DFT results

Crystal	Space group	Case	Theory	Remark	Vacuum work function [eV]
CoAuSn6	R-3	(10-10) surface, 9.1 Å film	DFT (PBEsol)	doubtful: the cells may differ in a second way, such as a distortion that only some of them made, so their differences needn't come from the stated change	4.09